| crystal | space group | system | method | remark | result |
|---|---|---|---|---|---|
| Al1 Co2 Fe1 | Fm-3m, #225 | uniaxial strain ε = +0.75% along [111] | PBEsol+DMFT | - | largest long-lived d-shell local moment in the paramagnetic state 2.569 μB; max. d-shell μ_inst 2.780 μB |
| Mn1 Se4 Sn1 Tl2 | I-42m, #121 | - | PBEsol+DMFT | - | largest long-lived d-shell local moment in the paramagnetic state 4.799 μB; max. d-shell μ_inst 4.820 μB |
| Mn2CoIn | F-43m | -0.5% biaxial strain in the (111) plane | PBEsol+DMFT | not the ground state | largest long-lived d-shell local moment in the paramagnetic state 3.575 μB; max. d-shell μ_inst 3.729 μB |
| TaNiCoCu3 | R3m | - | PBEsol+DMFT | - | largest long-lived d-shell local moment in the paramagnetic state 0.278 μB; max. d-shell μ_inst 1.442 μB; effective mass enhancement 1.291 |
| α-NaFeO2 | - | - | PBEsol+DMFT | not the ground state | largest long-lived d-shell local moment in the paramagnetic state 4.730 μB; max. d-shell μ_inst 4.755 μB |
| Co2 Cu1 Ti3 | P-3m1, #164 | - | PBEsol+DMFT | - | largest long-lived d-shell local moment in the paramagnetic state 0.426 μB; max. d-shell μ_inst 1.646 μB; effective mass enhancement 1.490 |
| RuRhAl | Cmcm | - | PBEsol+DMFT | - | largest long-lived d-shell local moment in the paramagnetic state 0.212 μB; max. d-shell μ_inst 1.515 μB; effective mass enhancement 1.234 |
| Ca1 Ir1 Rh1 | Imma, #74 | - | PBEsol+DMFT | - | largest long-lived d-shell local moment in the paramagnetic state 0.101 μB; max. d-shell μ_inst 1.170 μB; effective mass enhancement 1.098 |
| Au1 In2 Ti1 | P4/mmm, #123 | uniaxial strain ε = -2.4% along [001] | PBEsol+DMFT | - | largest long-lived d-shell local moment in the paramagnetic state 0.253 μB; max. d-shell μ_inst 1.714 μB; effective mass enhancement 1.234 |
| S2 V1 | R3m, #160 | uniaxial strain ε = -2.4% along [1-100] | PBEsol+DMFT | - | largest long-lived d-shell local moment in the paramagnetic state 0.447 μB; max. d-shell μ_inst 1.801 μB; effective mass enhancement 1.453 |
| C2 N2 Ni1 S2 | C2/m, #12 | - | PBEsol+DMFT | - | largest long-lived d-shell local moment in the paramagnetic state 1.748 μB; max. d-shell μ_inst 1.833 μB |
| Ni4 S3 Te1 | Pm, #6 | uniaxial strain ε = +0.75% along [100] | PBEsol+DMFT | - | largest long-lived d-shell local moment in the paramagnetic state 0.121 μB; max. d-shell μ_inst 1.087 μB; effective mass enhancement 1.331 |
| C1 N3 Ti2 V2 | Cmmm, #65 | - | PBEsol+DMFT | - | largest long-lived d-shell local moment in the paramagnetic state 0.393 μB; max. d-shell μ_inst 1.800 μB; effective mass enhancement 1.457 |
| Ga2 Mn1 Ti1 | P4/mmm, #123 | - | PBEsol+DMFT | - | largest long-lived d-shell local moment in the paramagnetic state 2.663 μB; max. d-shell μ_inst 3.050 μB |
| Pd1 Pt1 | P63/mmc, #194 | - | PBEsol+DMFT | - | largest long-lived d-shell local moment in the paramagnetic state 0.101 μB; max. d-shell μ_inst 0.741 μB; effective mass enhancement 1.089 |
| O1 Ti6 | P-31m, #162 | +2% uniaxial deformation along [11-20], cell otherwise fixed | PBEsol+DMFT | - | largest long-lived d-shell local moment in the paramagnetic state 0.131 μB; max. d-shell μ_inst 1.654 μB; effective mass enhancement 1.255 |
| O1 Sc2 Ti1 | Cmmm, #65 | - | PBEsol+DMFT | - | largest long-lived d-shell local moment in the paramagnetic state 0.360 μB; max. d-shell μ_inst 1.644 μB; effective mass enhancement 1.261 |
| Mo1 O6 Ta3 | R3, #146 | at the lattice parameters of V3MoO6 | PBEsol+DMFT | - | largest long-lived d-shell local moment in the paramagnetic state 0.211 μB; max. d-shell μ_inst 1.573 μB; effective mass enhancement 1.074 |
| Co1 Ir1 Ni2 Si2 | P4mm, #99 | - | PBEsol+DMFT | - | largest long-lived d-shell local moment in the paramagnetic state 0.618 μB; max. d-shell μ_inst 1.455 μB; effective mass enhancement 1.653 |
| SrCo2In2 | I4/mmm | - | PBEsol+DMFT | - | largest long-lived d-shell local moment in the paramagnetic state 0.455 μB; max. d-shell μ_inst 1.466 μB; effective mass enhancement 1.671 |
| Al3 Mn1 Rh2 | P4/mmm, #123 | at the lattice parameters of MnCo2Al3 | PBEsol+DMFT | - | largest long-lived d-shell local moment in the paramagnetic state 1.445 μB; max. d-shell μ_inst 2.243 μB; effective mass enhancement 2.742 |
| Nb1 Ni1 Te1 | P3m1, #156 | at the lattice parameters of NiSbTe | PBEsol+DMFT | - | largest long-lived d-shell local moment in the paramagnetic state 0.611 μB; max. d-shell μ_inst 1.865 μB; effective mass enhancement 1.441 |
| Te3 Tl1 V1 | C2221, #20 | - | PBEsol+DMFT | - | largest long-lived d-shell local moment in the paramagnetic state 0.313 μB; max. d-shell μ_inst 1.974 μB |
| Al4 Ni1 | R-3m, #166 | - | PBEsol+DMFT | - | largest long-lived d-shell local moment in the paramagnetic state 0.043 μB; max. d-shell μ_inst 0.941 μB; effective mass enhancement 1.080 |
| Ru2PdSi2 | P4/mbm | - | PBEsol+DMFT | - | largest long-lived d-shell local moment in the paramagnetic state 0.057 μB; max. d-shell μ_inst 1.419 μB; effective mass enhancement 1.125 |
| Lu1 Mn3 Ti2 | P4/mmm, #123 | - | PBEsol+DMFT | - | largest long-lived d-shell local moment in the paramagnetic state 1.146 μB; max. d-shell μ_inst 2.236 μB; effective mass enhancement 2.013 |
| O5 Te1 Ti3 | P31m, #157 | - | PBEsol+DMFT | - | largest long-lived d-shell local moment in the paramagnetic state 0.000 μB; max. d-shell μ_inst 1.225 μB |
| B2 RuAl | - | - | PBEsol+DMFT | - | largest long-lived d-shell local moment in the paramagnetic state 0.132 μB; max. d-shell μ_inst 1.407 μB; effective mass enhancement 1.202 |
| Bi2CrAlO6 | R3 | - | PBEsol+DMFT | - | largest long-lived d-shell local moment in the paramagnetic state 2.905 μB; max. d-shell μ_inst 3.042 μB |
| TaNiAl | Imma | - | PBEsol+DMFT | - | largest long-lived d-shell local moment in the paramagnetic state 0.087 μB; max. d-shell μ_inst 1.039 μB; effective mass enhancement 1.133 |
| In1 N1 Ti3 | Cmmm, #65 | - | PBEsol+DMFT | - | largest long-lived d-shell local moment in the paramagnetic state 0.187 μB; max. d-shell μ_inst 1.604 μB; effective mass enhancement 1.222 |
| Pd5 Ta1 | Cmmm, #65 | +2.4% biaxial (010) strain at constant perpendicular cell length | PBEsol+DMFT | - | largest long-lived d-shell local moment in the paramagnetic state 0.021 μB; max. d-shell μ_inst 0.739 μB; effective mass enhancement 1.025 |